Relaxed structures from a DFT study of an ordered alloy with Sn on 1 of 16 Ge sites in Ge (Fd-3m); neutral Ge15Sn cell of symmetry R3m, in tension along [111]

They can include metastable forms, forms that only their symmetry keeps from distorting, and reference structures, such as a clean host or a free molecule. Many lattices were held, and may come from another functional.

The crystal with its guest (Ge15Sn), relaxed in r2SCAN with its tensile strain held at 1% and its other strains free:
{"group": "R3m", "cell": {"a": 8.107, "c": 20.09}, "sites": [["Ge", "3a", 0, 0, 0.3753], ["Ge", "3a", 0, 0, 0.4997], ["Ge", "3a", 0, 0, 0.8707], ["Ge", "9b", 0.0004, 0.5002, 0.4997], ["Ge", "9b", 0.0114, 0.5057, 0.3768], ["Ge", "9b", 0.1669, 0.3339, 0.2085], ["Ge", "9b", 0.167, 0.334, 0.3333], ["Sn", "3a", 0, 0, 0.9995]]}

The crystal with its guest (Ge15Sn), relaxed in r2SCAN with its tensile strain held at 2.5% and its other strains free:
{"group": "R3m", "cell": {"a": 8.09, "c": 20.389}, "sites": [["Ge", "3a", 0, 0, 0.1292], ["Ge", "3a", 0, 0, 0.5005], ["Ge", "3a", 0, 0, 0.6244], ["Ge", "9b", 0.0006, 0.5003, 0.1245], ["Ge", "9b", 0.0008, 0.5004, 0.0001], ["Ge", "9b", 0.1667, 0.3334, 0.834], ["Ge", "9b", 0.1722, 0.3444, 0.9562], ["Sn", "3a", 0, 0, 0.0013]]}

The crystal with its guest (Ge15Sn), relaxed in r2SCAN with its tensile strain held at 5% and its other strains free:
{"group": "R3m", "cell": {"a": 8.071, "c": 20.886}, "sites": [["Ge", "3a", 0, 0, 0.129], ["Ge", "3a", 0, 0, 0.501], ["Ge", "3a", 0, 0, 0.6241], ["Ge", "9b", 0.0003, 0.5002, 0.5011], ["Ge", "9b", 0.0009, 0.5004, 0.1241], ["Ge", "9b", 0.001, 0.5005, 0.0003], ["Ge", "9b", 0.1719, 0.3439, 0.9557], ["Sn", "3a", 0, 0, 0.0024]]}

The crystal with its guest (Ge15Sn), relaxed in r2SCAN with its tensile strain held at 7.5% and its other strains free:
{"group": "R3m", "cell": {"a": 8.048, "c": 21.383}, "sites": [["Ge", "3a", 0, 0, 0.3764], ["Ge", "3a", 0, 0, 0.4989], ["Ge", "3a", 0, 0, 0.8711], ["Ge", "9b", 0.0102, 0.5051, 0.378], ["Ge", "9b", 0.167, 0.3341, 0.8319], ["Ge", "9b", 0.1671, 0.3342, 0.2095], ["Ge", "9b", 0.1671, 0.3343, 0.333], ["Sn", "3a", 0, 0, 0.9967]]}

The crystal with its guest (Ge15Sn), relaxed in r2SCAN with its tensile strain held at 10% and its other strains free:
{"group": "R3m", "cell": {"a": 8.04, "c": 21.881}, "sites": [["Ge", "3a", 0, 0, 0.1288], ["Ge", "3a", 0, 0, 0.5012], ["Ge", "3a", 0, 0, 0.6235], ["Ge", "9b", 0.001, 0.5005, 0.1238], ["Ge", "9b", 0.001, 0.5005, 0.5016], ["Ge", "9b", 0.0012, 0.5006, 0.0003], ["Ge", "9b", 0.1715, 0.343, 0.9551], ["Sn", "3a", 0, 0, 0.004]]}

The crystal with its guest (Ge15Sn), relaxed in r2SCAN with its tensile strain held at 12.5% and its other strains free:
{"group": "R3m", "cell": {"a": 8.024, "c": 22.378}, "sites": [["Ge", "3a", 0, 0, 0.3767], ["Ge", "3a", 0, 0, 0.499], ["Ge", "3a", 0, 0, 0.8712], ["Ge", "9b", 0.0094, 0.5047, 0.3783], ["Ge", "9b", 0.1672, 0.3343, 0.2094], ["Ge", "9b", 0.1672, 0.3344, 0.3333], ["Ge", "9b", 0.1674, 0.3347, 0.8316], ["Sn", "3a", 0, 0, 0.9955]]}

The crystal with its guest (Ge15Sn), relaxed in r2SCAN with its tensile strain held at 15% and its other strains free:
{"group": "R3m", "cell": {"a": 8.011, "c": 22.875}, "sites": [["Ge", "3a", 0, 0, 0.1289], ["Ge", "3a", 0, 0, 0.501], ["Ge", "3a", 0, 0, 0.6234], ["Ge", "9b", 0.0009, 0.5004, 0.1242], ["Ge", "9b", 0.0011, 0.5006, 0.9997], ["Ge", "9b", 0.0016, 0.5008, 0.5018], ["Ge", "9b", 0.1712, 0.3425, 0.9548], ["Sn", "3a", 0, 0, 0.0052]]}

The crystal with its guest (Ge15Sn), relaxed in r2SCAN with its tensile strain held at 20% and its other strains free:
{"group": "R3m", "cell": {"a": 7.982, "c": 23.87}, "sites": [["Ge", "3a", 0, 0, 0.3769], ["Ge", "3a", 0, 0, 0.4995], ["Ge", "3a", 0, 0, 0.8706], ["Ge", "9b", 0.0092, 0.5046, 0.3791], ["Ge", "9b", 0.1669, 0.3337, 0.2061], ["Ge", "9b", 0.1671, 0.3342, 0.3359], ["Ge", "9b", 0.1674, 0.3348, 0.8317], ["Sn", "3a", 0, 0, 0.9945]]}

The crystal with its guest (Ge15Sn), relaxed in r2SCAN with its tensile strain held at 17.5% and its other strains free:
{"group": "R3m", "cell": {"a": 7.994, "c": 23.372}, "sites": [["Ge", "3a", 0, 0, 0.3767], ["Ge", "3a", 0, 0, 0.499], ["Ge", "3a", 0, 0, 0.871], ["Ge", "9b", 0.0094, 0.5047, 0.379], ["Ge", "9b", 0.1671, 0.3342, 0.2077], ["Ge", "9b", 0.1672, 0.3344, 0.3346], ["Ge", "9b", 0.1674, 0.3349, 0.8317], ["Sn", "3a", 0, 0, 0.9946]]}

The crystal with its guest (Ge15Sn), relaxed in PBEsol with its tensile strain held at 1% and its other strains free:
{"group": "R3m", "cell": {"a": 8.097, "c": 20.061}, "sites": [["Ge", "3a", 0, 0, 0.1294], ["Ge", "3a", 0, 0, 0.5002], ["Ge", "3a", 0, 0, 0.6246], ["Ge", "9b", 0.0004, 0.5002, 0.0001], ["Ge", "9b", 0.0005, 0.5003, 0.1247], ["Ge", "9b", 0.1667, 0.3334, 0.8337], ["Ge", "9b", 0.1725, 0.3449, 0.9565], ["Sn", "3a", 0, 0, 0.0006]]}

The crystal with its guest (Ge15Sn), relaxed in PBEsol with its tensile strain held at 2.5% and its other strains free:
{"group": "R3m", "cell": {"a": 8.072, "c": 20.359}, "sites": [["Ge", "3a", 0, 0, 0.3758], ["Ge", "3a", 0, 0, 0.4994], ["Ge", "3a", 0, 0, 0.8708], ["Ge", "9b", 0.0113, 0.5056, 0.3772], ["Ge", "9b", 0.1668, 0.3336, 0.8326], ["Ge", "9b", 0.1669, 0.3338, 0.333], ["Ge", "9b", 0.167, 0.334, 0.209], ["Sn", "3a", 0, 0, 0.9985]]}

The crystal with its guest (Ge15Sn), relaxed in PBEsol with its tensile strain held at 5% and its other strains free:
{"group": "R3m", "cell": {"a": 8.043, "c": 20.856}, "sites": [["Ge", "3a", 0, 0, 0.3763], ["Ge", "3a", 0, 0, 0.4989], ["Ge", "3a", 0, 0, 0.8708], ["Ge", "9b", 0.0106, 0.5053, 0.3778], ["Ge", "9b", 0.167, 0.3339, 0.3328], ["Ge", "9b", 0.1671, 0.3342, 0.8321], ["Ge", "9b", 0.1671, 0.3342, 0.2095], ["Sn", "3a", 0, 0, 0.9972]]}

The crystal with its guest (Ge15Sn), relaxed in PBEsol with its tensile strain held at 7.5% and its other strains free:
{"group": "R3m", "cell": {"a": 8.028, "c": 21.353}, "sites": [["Ge", "3a", 0, 0, 0.3765], ["Ge", "3a", 0, 0, 0.4986], ["Ge", "3a", 0, 0, 0.8709], ["Ge", "9b", 0.01, 0.505, 0.3782], ["Ge", "9b", 0.1671, 0.3342, 0.3327], ["Ge", "9b", 0.1672, 0.3344, 0.2098], ["Ge", "9b", 0.1673, 0.3347, 0.8318], ["Sn", "3a", 0, 0, 0.9962]]}

The crystal with its guest (Ge15Sn), relaxed in PBEsol with its tensile strain held at 10% and its other strains free:
{"group": "R3m", "cell": {"a": 8.013, "c": 21.849}, "sites": [["Ge", "3a", 0, 0, 0.1289], ["Ge", "3a", 0, 0, 0.5014], ["Ge", "3a", 0, 0, 0.6232], ["Ge", "9b", 0.0009, 0.5004, 0.0006], ["Ge", "9b", 0.0011, 0.5006, 0.1234], ["Ge", "9b", 0.0015, 0.5008, 0.5018], ["Ge", "9b", 0.1715, 0.343, 0.9549], ["Sn", "3a", 0, 0, 0.0044]]}

The crystal with its guest (Ge15Sn), relaxed in PBEsol with its tensile strain held at 12.5% and its other strains free:
{"group": "R3m", "cell": {"a": 8.006, "c": 22.346}, "sites": [["Ge", "3a", 0, 0, 0.1289], ["Ge", "3a", 0, 0, 0.5015], ["Ge", "3a", 0, 0, 0.6231], ["Ge", "9b", 0.0009, 0.5004, 0.0004], ["Ge", "9b", 0.0012, 0.5006, 0.1236], ["Ge", "9b", 0.0019, 0.5009, 0.5019], ["Ge", "9b", 0.1715, 0.3429, 0.9545], ["Sn", "3a", 0, 0, 0.005]]}

The crystal with its guest (Ge15Sn), relaxed in PBEsol with its tensile strain held at 15% and its other strains free:
{"group": "R3m", "cell": {"a": 7.965, "c": 22.842}, "sites": [["Ge", "3a", 0, 0, 0.377], ["Ge", "3a", 0, 0, 0.4983], ["Ge", "3a", 0, 0, 0.8707], ["Ge", "9b", 0.0098, 0.5049, 0.3794], ["Ge", "9b", 0.167, 0.334, 0.3334], ["Ge", "9b", 0.1673, 0.3346, 0.2092], ["Ge", "9b", 0.168, 0.3359, 0.8313], ["Sn", "3a", 0, 0, 0.9941]]}

The crystal with its guest (Ge15Sn), relaxed in PBEsol with its tensile strain held at 20% and its other strains free:
{"group": "R3m", "cell": {"a": 7.901, "c": 23.835}, "sites": [["Ge", "3a", 0, 0, 0.1284], ["Ge", "3a", 0, 0, 0.5017], ["Ge", "3a", 0, 0, 0.6224], ["Ge", "9b", 0.0003, 0.5002, 0.9999], ["Ge", "9b", 0.0014, 0.5007, 0.1253], ["Ge", "9b", 0.0025, 0.5012, 0.5023], ["Ge", "9b", 0.1721, 0.3442, 0.9529], ["Sn", "3a", 0, 0, 0.0065]]}

The crystal with its guest (Ge15Sn), relaxed in PBEsol with its tensile strain held at 22.5% and its other strains free:
{"group": "R3m", "cell": {"a": 7.894, "c": 24.332}, "sites": [["Ge", "3a", 0, 0, 0.1299], ["Ge", "3a", 0, 0, 0.5037], ["Ge", "3a", 0, 0, 0.6206], ["Ge", "9b", 0.0002, 0.5001, 0.9965], ["Ge", "9b", 0.0013, 0.5007, 0.1286], ["Ge", "9b", 0.0023, 0.5011, 0.5039], ["Ge", "9b", 0.1719, 0.3437, 0.9509], ["Sn", "3a", 0, 0, 0.0061]]}

The crystal with its guest (Ge15Sn), relaxed in PBEsol with its tensile strain held at 17.5% and its other strains free:
{"group": "R3m", "cell": {"a": 7.941, "c": 23.339}, "sites": [["Ge", "3a", 0, 0, 0.3774], ["Ge", "3a", 0, 0, 0.4984], ["Ge", "3a", 0, 0, 0.8711], ["Ge", "9b", 0.0101, 0.5051, 0.3799], ["Ge", "9b", 0.1669, 0.3338, 0.3334], ["Ge", "9b", 0.1673, 0.3346, 0.2086], ["Ge", "9b", 0.1679, 0.3358, 0.8312], ["Sn", "3a", 0, 0, 0.9939]]}

The crystal with its guest (Ge15Sn), relaxed in RPBE with its tensile strain held at 1% and its other strains free:
{"group": "R3m", "cell": {"a": 8.303, "c": 20.572}, "sites": [["Ge", "3a", 0, 0, 0.1291], ["Ge", "3a", 0, 0, 0.5002], ["Ge", "3a", 0, 0, 0.6246], ["Ge", "9b", 0.0006, 0.5003, 0.1248], ["Ge", "9b", 0.0007, 0.5003, 0], ["Ge", "9b", 0.1669, 0.3338, 0.8337], ["Ge", "9b", 0.1723, 0.3446, 0.9566], ["Sn", "3a", 0, 0, 0.0005]]}

The crystal with its guest (Ge15Sn), relaxed in RPBE with its tensile strain held at 2.5% and its other strains free:
{"group": "R3m", "cell": {"a": 8.29, "c": 20.878}, "sites": [["Ge", "3a", 0, 0, 0.3757], ["Ge", "3a", 0, 0, 0.4994], ["Ge", "3a", 0, 0, 0.871], ["Ge", "9b", 0.0002, 0.5001, 0.4993], ["Ge", "9b", 0.011, 0.5055, 0.3771], ["Ge", "9b", 0.167, 0.334, 0.2088], ["Ge", "9b", 0.167, 0.3341, 0.3331], ["Sn", "3a", 0, 0, 0.9988]]}

The crystal with its guest (Ge15Sn), relaxed in RPBE with its tensile strain held at 5% and its other strains free:
{"group": "R3m", "cell": {"a": 8.266, "c": 21.387}, "sites": [["Ge", "3a", 0, 0, 0.3761], ["Ge", "3a", 0, 0, 0.4991], ["Ge", "3a", 0, 0, 0.8712], ["Ge", "9b", 0.0105, 0.5052, 0.3776], ["Ge", "9b", 0.1668, 0.3336, 0.8322], ["Ge", "9b", 0.1671, 0.3342, 0.333], ["Ge", "9b", 0.1671, 0.3342, 0.2093], ["Sn", "3a", 0, 0, 0.9977]]}

The crystal with its guest (Ge15Sn), relaxed in RPBE with its tensile strain held at 7.5% and its other strains free:
{"group": "R3m", "cell": {"a": 8.24, "c": 21.896}, "sites": [["Ge", "3a", 0, 0, 0.3764], ["Ge", "3a", 0, 0, 0.4989], ["Ge", "3a", 0, 0, 0.8713], ["Ge", "9b", 0.0103, 0.5051, 0.3779], ["Ge", "9b", 0.167, 0.3339, 0.8319], ["Ge", "9b", 0.1671, 0.3342, 0.3329], ["Ge", "9b", 0.1672, 0.3343, 0.2095], ["Sn", "3a", 0, 0, 0.9969]]}

The crystal with its guest (Ge15Sn), relaxed in RPBE with its tensile strain held at 10% and its other strains free:
{"group": "R3m", "cell": {"a": 8.237, "c": 22.405}, "sites": [["Ge", "3a", 0, 0, 0.1286], ["Ge", "3a", 0, 0, 0.5012], ["Ge", "3a", 0, 0, 0.6236], ["Ge", "9b", 0.0008, 0.5004, 0.5016], ["Ge", "9b", 0.001, 0.5005, 0.0003], ["Ge", "9b", 0.0011, 0.5005, 0.1239], ["Ge", "9b", 0.1716, 0.3433, 0.9552], ["Sn", "3a", 0, 0, 0.0037]]}

The crystal with its guest (Ge15Sn), relaxed in RPBE with its tensile strain held at 12.5% and its other strains free:
{"group": "R3m", "cell": {"a": 8.223, "c": 22.915}, "sites": [["Ge", "3a", 0, 0, 0.3765], ["Ge", "3a", 0, 0, 0.4988], ["Ge", "3a", 0, 0, 0.8714], ["Ge", "9b", 0.0097, 0.5048, 0.3784], ["Ge", "9b", 0.1672, 0.3344, 0.8317], ["Ge", "9b", 0.1672, 0.3345, 0.2092], ["Ge", "9b", 0.1672, 0.3345, 0.3333], ["Sn", "3a", 0, 0, 0.9957]]}

The crystal with its guest (Ge15Sn), relaxed in RPBE with its tensile strain held at 15% and its other strains free:
{"group": "R3m", "cell": {"a": 8.209, "c": 23.424}, "sites": [["Ge", "3a", 0, 0, 0.1287], ["Ge", "3a", 0, 0, 0.501], ["Ge", "3a", 0, 0, 0.6234], ["Ge", "9b", 0.0009, 0.5004, 0.9997], ["Ge", "9b", 0.0011, 0.5006, 0.1248], ["Ge", "9b", 0.0014, 0.5007, 0.5015], ["Ge", "9b", 0.1716, 0.3433, 0.9547], ["Sn", "3a", 0, 0, 0.0047]]}

The crystal with its guest (Ge15Sn), relaxed in RPBE with its tensile strain held at 17.5% and its other strains free:
{"group": "R3m", "cell": {"a": 8.186, "c": 23.933}, "sites": [["Ge", "3a", 0, 0, 0.3765], ["Ge", "3a", 0, 0, 0.4992], ["Ge", "3a", 0, 0, 0.8711], ["Ge", "9b", 0.0103, 0.5051, 0.379], ["Ge", "9b", 0.1671, 0.3341, 0.3345], ["Ge", "9b", 0.1672, 0.3344, 0.2074], ["Ge", "9b", 0.1674, 0.3348, 0.8319], ["Sn", "3a", 0, 0, 0.995]]}

The crystal with its guest (Ge15Sn), relaxed in RPBE with its tensile strain held at 20% and its other strains free:
{"group": "R3m", "cell": {"a": 8.194, "c": 24.442}, "sites": [["Ge", "3a", 0, 0, 0.1298], ["Ge", "3a", 0, 0, 0.5006], ["Ge", "3a", 0, 0, 0.6235], ["Ge", "9b", 0.0005, 0.5003, 0.1286], ["Ge", "9b", 0.0013, 0.5007, 0.5017], ["Ge", "9b", 0.0013, 0.5007, 0.9959], ["Ge", "9b", 0.1711, 0.3421, 0.9542], ["Sn", "3a", 0, 0, 0.0048]]}

The crystal with its guest (Ge15Sn), relaxed in RPBE with its tensile strain held at 16.25% and its other strains free:
{"group": "R3m", "cell": {"a": 8.192, "c": 23.678}, "sites": [["Ge", "3a", 0, 0, 0.1288], ["Ge", "3a", 0, 0, 0.501], ["Ge", "3a", 0, 0, 0.6234], ["Ge", "9b", 0.0009, 0.5004, 0.9993], ["Ge", "9b", 0.0011, 0.5005, 0.1254], ["Ge", "9b", 0.0014, 0.5007, 0.5016], ["Ge", "9b", 0.1717, 0.3434, 0.9544], ["Sn", "3a", 0, 0, 0.005]]}
